First-principles data

[PBEsol] hydroxylated (-111) surface of monoclinic HfO2 with 2.3 terminal OH/nm² and 2.3 bridging OH/nm², band of the antisymmetric Hf-O stretch of O bonded to C and two Hf (mixed with the symmetric Hf-O stretch of OH bonded to two Hf; one mode per cell) at the reacting site after the step O-H* + Hf(OMe)4 → O-Hf(OMe)3* + MeOH, 1.3 nm² surface cell (remark: the product may have lower forms): mean length of the stretching bonds = 2.061 Å
[r²SCAN with a full core hole] amorphous InGaZnO_x (In/Ga/Zn molar ratio 1/2/1), O atom (of a hydroxyl; neighbours Ga at 1.93 Å (which has 5 O), Ga at 1.93 Å (4 O); H at 0.970 Å; 0.97 Å from the defect) at interstitial H (charge +1; as a hydroxyl; nearest metals Ga at 2.5 Å, Ga at 2.5 Å, Zn at 2.9 Å, In at 3.0 Å and In at 4.0 Å), spectral broadening 1 eV, measured ZnO peak used as the energy calibration standard (remark: not checked against measurements; a learned potential made the glass; includes a lasting rearrangement of the glass): peak cross-section of the O K-edge absorption (1st of 2 peaks) = 1.43 Mb, peak cross-section of the O K-edge absorption (2nd of 2 peaks) = 1.42 Mb
[r²SCAN+rVV10//rev-vdW-DF2] Cl loss from SiH2Cl2* to give SiH2Cl* and Cl* on the Si-terminated (10-12) facet of TaSi2 already carrying 6.5 I adatoms per nm², supercell area of 1.53 nm² (remark: the same calculation in rev-vdW-DF2 missed its lab check on clean surfaces' barriers; the surface itself rearranges; an adsorbed state may be short-lived; it may split as it lands; the layer rearranges into a higher form than its reference, and a lower one may exist; the search may have missed a lower arrangement of the layer): activation barrier from the adsorbed reactant = 2.25 eV
[HSE06 (relaxed in HSE06)] oxygen interstitial (O_i) in amorphous Ga-Zn oxide with Ga:Zn = 5:1, site hosting a peroxo group at defect charge 0, one O having Ga and Zn neighbors at 2.00 and 2.32 Å respectively, its partner two Ga at 1.89 and 1.93 Å (remark: a learned potential made the glass; not checked against measurements, and a related check on crystals missed; one site in one model): effective correlation energy U = -0.46 eV
[r²SCAN on r²SCAN+rVV10 geometries] uncovered, distorted (100) face of TaN in its cubic phase, surface Ta atom (bonded to 5 N, and to Cl of the adsorbate; 0.7 Å below the adsorbate-free surface's top heavy atom; one of 2 alike) beside intact adsorbed MoCl5, coverage = 0.65/nm2 (remark: the thin slab distorts; the surface is metastable, as it has a lower form; may be in another magnetic state): Bader charge of Ta (ground state) = 1.97 e, Bader charge of Ta (with the core hole, counting its charge) = 1.47 e
[r²SCAN molecular dynamics] Si0.5Ge0.5(100)-(2×1) with one H on each dimer atom, then O added at 13.1 per nm², recoil ejection of SiO from the surface, outward normal recoil on the SiO moiety as a whole, bridging ligands shared with neighbours included, surface coordination 3 Si-O/1 O-Si, Si 4.83 Å down from the highest atom, 1.22 nm² surface cell, 0 K, 22.4 eV, one trajectory: kinetic energy of the SiO along the normal (at 224.56 fs) = 0.53 eV
[HSE06 on r²SCAN geometries] amorphous In-Zn oxide (In:Zn = 5:1), Zn atom (bonded to 5 O; to 4 O without the defect; 2.80 Å from the defect) at interstitial H (charge -1; as a hydroxyl; nearest metals Zn at 2.5 Å, Zn at 2.6 Å, In at 2.7 Å, In at 2.7 Å and In at 2.8 Å) (remark: such values missed their lab check; a learned potential made the glass; it may ionize in a larger cell; metals trap two of the electrons, and in HSE06 such forms are almost never as stable as charge +1): quadrupole coupling C_Q of ⁶⁷Zn = 18.8 MHz
[PBE0-D3(BJ) on r²SCAN+rVV10 geometries] OH-containing amorphous SiO2 (OH/Si molar ratio 1/6, cell composition Si36O75H6), reaction Si-O + CH3OH → Si-OCH3 + H-O of one molecule with one Si-O bond, attack at the Si of one SiO4 unit, 1.62 Å bond taken as typical, leaving O shared by 2 Si with a bridging angle of 128° (remark: barely checked against measurements; the glass is a bond-switching model; probably about 0.2 eV too low, to judge by coupled cluster on molecules; the highest of 2 saddles; a higher saddle may lie on the way): transition-state energy (relative to the free gas and the empty glass) = 1.64 eV, activation barrier (from the molecule's lowest state beside the bond) = 1.69 eV
[r²SCAN+rVV10] polar o-Hf0.25Zr0.75O2 with 3.12% of the cations replaced by Mg and 1.56% of the O sites left vacant as compensation, cell and ions relaxed to zero stress, single Zr24Hf7MgO63 SQS cell: effective coordination number of Mg = 5.5, mean bond length of Mg = 2.105 Å, effective coordination number of Zr = 6.6, mean bond length of Zr = 2.141 Å, effective coordination number of Hf = 6.8, mean bond length of Hf = 2.133 Å
[r²SCAN-D4//ωB97X-D3(BJ)] protolytic elimination of C2H6 from Ga(C2H5)2F + HF to form Ga(C2H5)F2 in the gas phase (remark: the same calculation in ωB97M-V missed its lab check on activation energies): activation enthalpy at 298 K (from separated reactants, singlet path) = 5.1 kJ/mol
[LC-ωPBE-D3(BJ)/SMD//B3LYP-D4] Ti-O hydrolysis step in acidic wet etching of TiO2 (modeled by the Ti(OH)3-OTi(OH)3 cluster) with aqueous H3O⁺, etchant 1 mol dm⁻³, 1 additional explicit solvent water, hydrolytic cleavage (remark: this method missed its lab check; the change with temperature is unreliable; the metal has fewer neighbors than in many solids, so may react far more easily than its film; the metal may hold too few waters; with so few waters the barrier may be far off; ωB97M-V's barriers on metals are below measured ones; forms with a further bridge, which can be much lower, were left out): log10 of the Eyring rate per bond in s⁻¹ (80 °C, 1 mol/L of etchant) = 6.0, log10 of the Eyring rate per bond in s⁻¹ (160 °C, 1 mol/L of etchant) = 7.1
[HSE06] alpha-quartz SiO2 [P3221], Ag on Si's site, charge +1, spin 1, about C1 symmetry, nucleus: O with 2 Si at 1.60 to 1.62 Å, 2.54 Å from the atom with the most spin (remark: a lower, rearranged state exists; may be spin-contaminated): isotropic ¹⁷O hyperfine coupling a = -1.35 MHz, axial ¹⁷O hyperfine coupling b (A∥ = a + 2b) = -6.84 MHz, quadrupole coupling eQVzz/h of ¹⁷O = -5.07 MHz, field-gradient asymmetry η = 0.62, net spin on the atom (in its Voronoi cell) = 0.072 electrons, net s spin on the atom (in its PAW sphere) = 0.001 electrons